ZnLaSi in Cmcm, #63 by HSE06 => volume 23 Å^3/atom